* the reaction HCl* + O* → OH* + Cl* on Cu(111): harmonic transition-state theory on rev-vdW-DF2 (remark: this method missed its lab check on barriers) log10 of the forward rate constant in site⁻¹ s⁻¹ at 200 °C and unit coverages 12.3, log10 of the forward rate constant in site⁻¹ s⁻¹ at 300 °C and unit coverages 12.3, log10 of the forward rate constant in site⁻¹ s⁻¹ at 400 °C and unit coverages 12.3, log10(k_rev/s⁻¹) at 300 °C, per site at unit coverages -0.1
* Ge, bismuth-vacancy complex (BiGe–VGe), net magnetization 1 μB (q = 0), 2 μB (q = -1): HISS (remark: the spin is unsure; from an extrapolated curve; such barriers missed their lab check, and real ones can be far lower) classical electron capture barrier at charge 0 from the configuration coordinate diagram 0.64 eV, classical hole-capture energy barrier from the crossing of the configuration-coordinate curves, initial charge -1 0.16 eV
* amorphous SiO₂ with 4.1×10¹⁴ OH/cm², reaction O-H* + MoOCl4 → O-MoOCl3* + HCl, cell footprint 1.45 nm², gas pressure set to 10 Pa: transition-state theory on r²SCAN+rVV10 (remark: this method missed its lab check on sticking probabilities; one patch of a glass that a learned potential made; the slab has a lower form) log10 of net reaction events per site per second at 150 °C, disregarding competing reactions 3.2, log10 of net reaction events per site per second at 250 °C, disregarding competing reactions 3.0, log10 of net reaction events per site per second at 350 °C, disregarding competing reactions 2.6, log10 of net reaction events per site per second at 450 °C, disregarding competing reactions 2.1
* Ru(0001) precovered with one monolayer of H in threefold fcc hollows, (dimethylamino)trimethylsilane adsorbed, cell footprint 1.01 nm², gas pressure set to 10 Pa: transition-state theory on r²SCAN+rVV10 (remark: not checked against measurements; another reaction may be faster) common logarithm of the fraction of sites occupied by the intact molecule at equilibrium at 250 °C, disregarding reactions -6.7
* freestanding AlN thin film with (0001) orientation and 6 cation layers derived from the wurtzite structure (P63mc), 2×2 supercell, 3 Cl⁻ adsorbed on the positive surface and as many H⁺ on the negative surface per 33 Å² cell: r²SCAN+rVV10 (remark: not checked against measurements) polar displacement at the film centre normalised to bulk, projected on the bulk polarisation direction 104 %, magnitude of the in-plane cation–anion polar displacement at the film center 0.000 Å, relative cation–anion displacement at the centre of the film (positive for cations shifted towards the positive surface) 0.613 Å
* HCl-mediated Si–O bond cleavage of Si(OH)₃-OH in water, 3 extra waters included explicitly, relative to the preassociated etchant at 1 M, direct path without adduct, other than the lowest found: ωB97M-V/C-PCM//B3LYP-D4 (remark: this method missed its lab check) maximum Gibbs energy rise from the reactants or any minimum to a later transition state at 25 °C 68.8 kJ mol⁻¹
* gas-phase DEA channel Ir(PF₃) + e⁻ → Ir⁻ + PF₃: PBE0-D3(BJ)//ωB97X-D3(BJ) (remark: not checked against measurements) 0 K thermochemical threshold energy 1.16 eV
* gaseous PN⁺, doublet, cation of: phosphorus mononitride: ωB97X-D3(BJ) zero-point energy EZP 0.088 eV, harmonic frequency 1418 cm^-1
* amorphous InGaZnO₄, O atom (bonded to 1 In, 1 Ga and 1 Zn; 2.83 Å from the defect) at interstitial H (charge +1; as a hydroxyl; nearest metals Ga at 2.3 Å, Ga at 2.4 Å, Zn at 2.6 Å, Zn at 2.6 Å and Ga at 2.9 Å): r2SCAN (remark: such values missed their lab check; a learned potential made the glass) ¹⁷O quadrupole coupling C_Q (eQV_zz/h) 3.99 MHz, electric-field-gradient (EFG) asymmetry η 0.73
* MoSi₂ (I4/mmm), platinum on the silicon site (PtSi), rich limits from the elemental reference phases or the onset of spontaneous vacancy formation, neglecting secondary compound phases: optB86b-vdW on r²SCAN geometries (remark: not checked against measurements; may not be converged with the cell's size) Pt impurity formation energy in the Mo-rich limit, referenced to bulk Pt 1.41 eV, Pt impurity formation energy in the Si-rich limit, referenced to bulk Pt 2.10 eV
* elementary step CCC* + * → C2* + C* on Mo(111): r²SCAN+rVV10//rev-vdW-DF2 (remark: not checked against measurements) energy of reaction with all species adsorbed separately -1.14 eV
* Si dangling bond (backed by one Ge, one O and one Si) with Sb in place of the Si near the interface of HfO2/SiO2 on Si0.75Ge0.25(001) strained to Si, 0.6 Å below interface 1 on the Si₀.₇₅Ge₀.₂₅ side, top SiO₂/Si₀.₇₅Ge₀.₂₅(001) interface: HISS (remark: one site in one model; shallow levels aren't counted) stable charge state for EF from EV to EC in Si₀.₇₅Ge₀.₂₅ 0.00 e
* V_O with 2 added H near the a-HfO₂/a-InGaZn₄O₇ interface, at a depth of 1.0 Å in amorphous HfO₂ from interface 1: HISS (remark: one site in one model; the defect moves or rebonds away from this site; a lower structure may be missing; the passivant doesn't stay bonded at the defect; its depth differs with its charge; not checked against measurements) passivation reaction energy referenced to H₂ molecules, with the Fermi level at mid-gap of amorphous InGaZn₄O₇ (negative = exothermic) -4.09 eV
* Hf adatom defect in free-standing monolayer MoS₂ (2H phase): r²SCAN+rVV10 (remark: the same atoms are lower as another defect; not checked against measurements) neutral formation energy referenced to hcp Hf 3.63 eV
* alpha-Al₂O₃, oxygen self-interstitial (Oᵢ), charge -1, spin 1/2, about C2 symmetry, nucleus: O with 4 Al at 1.82 to 1.99 Å, 2.16 Å from the atom with the most spin, mean of 2 alike: HSE06 (remark: this charge is never the stable one) PAW-sphere p spin population of the atom 0.032 electrons
* amorphous In-Ga-Zn-O (In:Ga:Zn = 2:1:1), O atom (bonded to 1 In, 1 Ga and 2 Zn; 2.90 Å from the defect) at interstitial H (charge -1; as H on metal; nearest metals Zn at 1.7 Å, In at 1.9 Å, In at 2.6 Å, Zn at 2.7 Å and In at 3.0 Å): HSE06 on r²SCAN geometries (remark: such values missed their lab check; a learned potential made the glass; usually not the lowest form at this charge) ¹⁷O quadrupole coupling C_Q (eQV_zz/h) 4.01 MHz
* clean distorted cubic TaN(100) surface with an adsorbed Pt_4 cluster, no chemical reaction with the support: RPBE (remark: the same calculation in r2SCAN+rVV10 missed its lab check; rests on an intact structure that is metastable against reacting with the surface; a soft, vacancy-free slab, unlike the real crystal) energy of the heaped or upright form less the flat-lying form 1.79 eV
* amorphous In-Ga-Zn oxide (In:Ga:Zn = 2:1:2), In atom (bonded to 5 O; 3.78 Å from the defect) at interstitial H (charge +1; as a hydroxyl; nearest metals In at 2.6 Å, In at 2.7 Å, Zn at 2.7 Å, Zn at 2.8 Å and Zn at 3.0 Å): LAK on r²SCAN geometries (remark: such values missed their lab check, which had only other elements; a learned potential made the glass; the sign means little, as η is near 1) C_Q (e²qQ/h) of ¹¹⁵In 246 MHz
* bond scission in adsorbed SiH₂OC(CH₃)(CHC(CH₃)(O)) yielding the adsorbates SiHOC(CH₃)(CHC(CH₃)(O)) and H on the Si-terminated (011) facet of IrSi (cell edges b < a < c): rev-vdW-DF2 (remark: not checked against measurements) energy of reaction with all species adsorbed separately -0.23 eV
* RhGa₃ (Cmcm), axes a < c < b: r²SCAN + Boltzmann transport with electron-phonon scattering (remark: this method missed its lab check) ρa(295 K), phonon-limited 52.6 μΩ cm, electrical resistivity due to phonon scattering at 295 K, current along b 27.9 μΩ cm, phonon-limited electrical resistivity along c at 295 K 27.8 μΩ cm, phonon-limited electrical resistivity at 295 K from the direction-averaged conductivity 33.0 μΩ cm, carrier mean free path of the electrons at 295 K, as the ρλ product over the electron-phonon resistivity 4.76 nm
* Y-doped wurtzite GaN with Y on 8.33% of cation sites, (0001) film, biaxial strain ε = -3%, one quasi-random cation arrangement in a Ga₄₄Y₄N₄₈ cell: r²SCAN+rVV10 (remark: not checked against measurements) cell parameter a 3.135 Å, c-axis lattice parameter 5.315 Å
* one Cs atom on an ideal, vacancy-free hexagonal bilayer SiO₂ film (free-standing), at its landing site: r²SCAN+rVV10 (remark: this method missed its lab check) normal distance to the central plane of the 2D layer 4.11 Å
* phosphosilicate glass with one P to eight Si (modelled as Si32P4O74), one HCl molecule: PBE0-D3(BJ) on r²SCAN+rVV10 geometries (remark: not checked against measurements; the glass is a bond-switching model; for the intact gas, which may also react with the glass; in some cells a lower path may be missing) median permeation barrier over 5 cells (highest point on the lowest-barrier path through the glass, relative to the free gas) 1.13 eV, median migration energy Em of 5 model cells (deepest site to the peak of the lowest-barrier path across the glass) 1.58 eV
* amorphous Ga-Zn oxide (Ga:Zn = 2:1), Ga atom (bonded to 4 O at 1.83 to 1.85 Å), defect-free, quenched sample 2: HSE06 on r²SCAN geometries (remark: such values missed their lab check; a learned potential made the glass) gallium-71 quadrupolar coupling C_Q 9.7 MHz
* Rh(C₂H₄)₂* dissociation into Rh(C₂H₄)* and C₂H₄* on Rh(211): optB88-vdW//rev-vdW-DF2 (remark: the same calculation in rev-vdW-DF2 missed its lab check; a pose with a barely broken bond is lower; the barrier may be too low, as DFT didn't follow the whole path; an earlier saddle may be higher) activation barrier relative to the adsorbed reactant 0.49 eV
* one carbon atom on suspended monolayer 1H-WS₂ with a single top-side sulfur vacancy: r²SCAN+rVV10 (remark: barely checked against measurements) binding energy at the most stable site (relative to the free atom, positive if bound) 6.99 eV
* Os₂Al₃ (I4/mmm), off-stoichiometric, +0.2 at.% Os: RPBE + transition-state theory with r²SCAN vibrations (remark: the same calculation in r2SCAN missed its lab check on diffusion in compounds; uses lower magnetic states in which it wasn't relaxed; a lower path may exist) local Arrhenius slope −kB ∂ln D/∂(1/T) at 300 °C for net-transport, non-tracer D of whole formula units within the basal plane 2.47 eV, log10 of the mass-transport (not tracer) diffusion coefficient of whole formula units in cm²/s at 100 °C in the basal plane -36.9, log10 of the mass-transport (not tracer) diffusion coefficient of whole formula units in cm²/s at 300 °C in the basal plane -25.2, log10 of the mass-transport (not tracer) diffusion coefficient of whole formula units in cm²/s at 400 °C in the basal plane -22.0
* a Si dangling bond (backed by three Si) near the interface of SiO2 on Si(001) (model 3), 0.9 Å into the Si from interface 2: HISS (remark: one site in one model; the same calculation in HSE06 failed its lab check) effective correlation energy U_eff at charge state 0 1.30 eV
* monoclinic P21/c Hf₀.₅Zr₀.₅O₂ with 6.25% cation-site Gd doping and 1.56% of O sites vacant for charge compensation, lattice-matched to the polar phase's (111) plane under +2% biaxial strain, own minimum-energy orientation, cation disorder from a single Hf₁₅Zr₁₅Gd₂O₆₃ SQS: r²SCAN+rVV10 (remark: not checked against measurements) energy relative to the polar orthorhombic Pca2_1 film 3.4 meV per formula unit
* amorphous Ga-Zn oxide (Ga:Zn = 1:5), O atom (bonded to 2 Ga and 1 Zn; 2.50 Å from the defect) at interstitial H (charge -1; as a hydroxyl; nearest metals Zn at 2.4 Å, Zn at 2.4 Å, Zn at 2.4 Å, Ga at 2.9 Å and Zn at 2.9 Å): HSE06 on r²SCAN geometries (remark: such values missed their lab check; a learned potential made the glass; metals trap two of the electrons, and in HSE06 such forms are almost never as stable as charge +1) ¹⁷O quadrupole coupling C_Q (eQV_zz/h) 5.29 MHz
* (2×1) reconstruction of clean Si(001), band of the As-H stretch of AsH2 bonded to Si (the higher in wavenumber of 2 such; one mode per cell) at the reacting site after the step AsH3(g) → AsH2* + H* (at the two atoms of one dimer (bare Si and bare Ge)), lateral cell size 2.4 nm²: PBEsol (remark: not checked against measurements; the product may have lower forms; rough, from few k-points) infrared intensity per cell, sum of the two in-plane polarizations 50 km/mol
* hydroxylated (1̄11) surface of monoclinic HfO₂, bearing 2.3 terminal and 2.3 bridging OH groups per square nanometre, reaction O-H* + TaCl5 → O-TaCl4* + HCl (first ligand exchange), 1.31 nm² slab cell: RPBE//r²SCAN+rVV10 (remark: not checked against measurements) E_rxn at the most stable site found (separated products vs. separated reactants) -0.44 eV